DFT results

Q: What does PBE give for AuB3P3 (Pm)?
A: The E_form is 0.15 eV per atom.

Task: estimate the SevenNet-l3i5 (machine-learned potential) result for ZrGeO4 (P2_1/m).
Answer: E_form -2.38 eV per atom

Q: What does PBE give for NaLiB2F8 (Amm2) (remark: doubtful: it includes the strain energy of another functional's geometry)?
A: The E_form is -3.09 eV per atom.

Q: What does LDA give for GeBi2Se2Te2 (Imm2)?
A: The E_form is -0.12 eV per atom.

Q: What does PBEsol give for Li6WO6 (R-3)?
A: The E_form is -2.09 eV per atom.

Task: estimate the rev-vdW-DF2 result for ScGe2SbTe5 (P3m1).
Answer: E_form -0.41 eV per atom

Task: estimate the r2SCAN+D3(BJ) result for In4SeS3 (P1).
Answer: E_form -0.72 eV per atom

Q: What does r²SCAN give for Y2AsTe2S (P-3m1)?
A: The E_form is -1.05 eV per atom.

Task: estimate the AM05 result for BaPbF4 (P4/nmm) (remark: doubtful: it includes the strain energy of another functional's geometry).
Answer: E_form -2.98 eV per atom

Task: estimate the PBEsol result for Ga2B2PSb3 (R3m).
Answer: E_form 0.15 eV per atom

Q: What does PBE+D3(BJ) give for NbWSe2Te2 (P3m1)?
A: The E_form is -0.44 eV per atom.

Task: estimate the r2SCAN+rVV10 result for MoReC2Te2 (P2/m) (remark: doubtful: it includes the strain energy of another functional's geometry).
Answer: E_form 0.82 eV per atom

Task: estimate the r²SCAN result for BaSrHfTiO6 (Pmm2) (remark: doubtful: it includes the strain energy of another functional's geometry).
Answer: E_form -3.59 eV per atom

Task: estimate the LDA result for Pt8GeSi3 (P2/m) (remark: doubtful: it includes the strain energy of another functional's geometry).
Answer: E_form -0.66 eV per atom

Q: What does PET-MAD-S 1.6 (machine-learned potential) give for Ti4TaC2N3 (R3m)?
A: The E_form is -1.52 eV per atom.

Q: What does LDA give for CdMnSeTe (R3m) (remark: not the ground state; doubtful: it includes the strain energy of another functional's geometry)?
A: The E_form is -0.07 eV per atom.

Q: What does MACE-MPA-0 (machine-learned potential) give for SrAl2HfO6 (P4/mmm)?
A: The E_form is -3.05 eV per atom.

Q: What does PBE+U give for MnTi2P2O10 (Fdd2)?
A: The E_form is -2.91 eV per atom.

Task: estimate the PBEsol result for BaSr2Sn3O6 (C2) (remark: doubtful: it includes the strain energy of another functional's geometry).
Answer: E_form -1.93 eV per atom

Task: estimate the SevenNet-l3i5 (machine-learned potential) result for LiCaHgAl (F-43m).
Answer: E_form -0.26 eV per atom

Q: What does r2SCAN+rVV10 give for Li2CaSiO4 (I-42m) (remark: doubtful: it includes the strain energy of another functional's geometry)?
A: The E_form is -3.00 eV per atom.

Q: What does r²SCAN give for Hf2ZrNbTe8 (P-3m1) (remark: doubtful: it includes the strain energy of another functional's geometry)?
A: The E_form is -0.82 eV per atom.

Q: What does rVV10 give for TiSTe (P3m1)?
A: The E_form is -1.04 eV per atom.

Task: estimate the MACE-MPA-0 (machine-learned potential) result for B4Si (R-3m).
Answer: E_form 0.18 eV per atom
Measurements on it find a formation enthalpy of -86.56 kJ/mol (298 K).

Task: estimate the PET-OMAD-S (machine-learned potential) result for AgAuHgSiSe4 (I-4).
Answer: E_form -0.17 eV per atom

Task: estimate the r²SCAN result for ZrP2S6 (Fdd2).
Answer: E_form -0.83 eV per atom

Q: What does r²SCAN give for InFeO3 (Pm-3m) (remark: doubtful: it includes the strain energy of another functional's geometry)?
A: The E_form is -1.21 eV per atom.

Q: What does PBE give for PtPdNi2Ge4 (Pm)?
A: The E_form is -0.36 eV per atom.

Task: estimate the r2SCAN+rVV10 result for MnFePtCo (Pmmm) (remark: doubtful: it includes the strain energy of another functional's geometry).
Answer: E_form -0.13 eV per atom

Q: What does PBE give for Sn2ScTaO6 (P4/mmm) (remark: doubtful: it includes the strain energy of another functional's geometry)?
A: The E_form is -2.20 eV per atom.

Q: What does PBE give for TiRe3S4Te4 (R3m) (remark: doubtful: it includes the strain energy of another functional's geometry)?
A: The E_form is -0.50 eV per atom.

Task: estimate the PBEsol result for Pd8In3Bi (P-6m2) (remark: doubtful: it includes the strain energy of another functional's geometry).
Answer: E_form -0.40 eV per atom